hexagonal SiC (space group P63mc, No. 186), niobium replacing silicon at the carbon-core 90° Shockley partial basal dislocation, 4H polytype, Burgers vector 1/3⟨1-100⟩, line along ⟨11-20⟩, glide plane (0001), core structure: glide set, with the single-period reconstruction, one defect per 12.3 Å of line
functional: r²SCAN
remark: this method missed its lab check in Si
dislocation binding energy for a Fermi level 0.51 eV above the valence band maximum, positive if attractive: 1.46 eV
dislocation binding energy for a Fermi level 2.07 eV above the valence band maximum, positive if attractive: 3.09 eV